First-principles data

* LiCaGaN$_2$ (P2$_1$/c): DFT (r2SCAN) (remark: no self-trapped carrier was found) hole self-trapping energy 0.00 eV
* SrLaAuS$_3$ (Cmcm): r2SCAN+rVV10 (remark: no self-trapped carrier was found) hole self-trapping energy 0.00 eV
* NaSCN (Pnma): DFT (r2SCAN) hole self-trapping energy 0.50 eV, depth of the self-trapped hole's level 1.68 eV
* CaB$_2$C$_6$ (Amm2): DFT (r2SCAN) (remark: no self-trapped carrier was found) hole self-trapping energy 0.00 eV
* MgSc$_2$O$_4$ (Fd$\bar{3}$m): DFT (r2SCAN) hole self-trapping energy 0.46 eV, depth of the self-trapped hole's level 1.71 eV
* MgIn$_2$S$_4$ (P4$_1$22): r2SCAN+rVV10 hole self-trapping energy 0.07 eV, depth of the self-trapped hole's level 0.42 eV
* Ba$_2$In$_2$O$_5$ (Ima2): DFT (r2SCAN) (remark: no self-trapped carrier was found) hole self-trapping energy 0.00 eV
* MgCdZn$_2$Te$_4$ (I$\bar{4}$2m): DFT (r2SCAN) (remark: no self-trapped carrier was found) hole self-trapping energy 0.00 eV
* Ga$_2$Si$_2$O$_7$ (P$\bar{1}$): DFT (r2SCAN) hole self-trapping energy 1.002 eV, depth of the self-trapped hole's level 2.54 eV
* YNbN$_2$ (P6$_3$/mmc): DFT (r2SCAN) (remark: no self-trapped carrier was found) hole self-trapping energy 0.00 eV
* Zn$_2$AlO$_2$N (P6$_3$mc): DFT (r2SCAN) hole self-trapping energy 0.128 eV, depth of the self-trapped hole's level 0.88 eV
* Cd$_3$BeS$_4$ (I$\bar{4}$2m): DFT (r2SCAN) (remark: no self-trapped carrier was found) hole self-trapping energy 0.00 eV
* MgScAlO4 (P21/m): DFT (r2SCAN) hole self-trapping energy 0.816 eV, depth of the self-trapped hole's level 2.24 eV
* TlBC$_4$N$_4$ (I4$_1$/a): DFT (r2SCAN) hole self-trapping energy 1.28 eV, depth of the self-trapped hole's level 2.82 eV
* stannite CuZn$_2$GaS$_4$: DFT (r2SCAN) (remark: no self-trapped carrier was found) hole self-trapping energy 0.00 eV
* yellow-phase RbPbI$_3$: r2SCAN+rVV10 hole self-trapping energy 0.187 eV, depth of the self-trapped hole's level 1.06 eV
* AgZn2InTe4 (I-42m): DFT (r2SCAN) (remark: no self-trapped carrier was found) hole self-trapping energy 0.00 eV
* Si2BP (I-42d): DFT (r2SCAN) (remark: no self-trapped carrier was found) hole self-trapping energy 0.00 eV
* PbB$_2$Se$_4$ (P2$_1$/c): r2SCAN+rVV10 (remark: no self-trapped carrier was found) hole self-trapping energy 0.00 eV
* CsPaO$_3$ (Pm$\bar{3}$m): DFT (r2SCAN) (remark: no self-trapped carrier was found) hole self-trapping energy 0.00 eV
* MgCdZn$_2$Se$_4$ (I$\bar{4}$): r2SCAN+rVV10 (remark: no self-trapped carrier was found) hole self-trapping energy 0.00 eV
* AgCNO (Cmcm): r2SCAN+rVV10 (remark: no self-trapped carrier was found) hole self-trapping energy 0.00 eV
* C$_3$S$_2$ (Cmce): r2SCAN+rVV10 (remark: no self-trapped carrier was found) hole self-trapping energy 0.00 eV
* ordered CdTe$_{0.875}$S$_{0.125}$ (F$\bar{4}$3m): DFT (r2SCAN) (remark: no self-trapped carrier was found) hole self-trapping energy 0.00 eV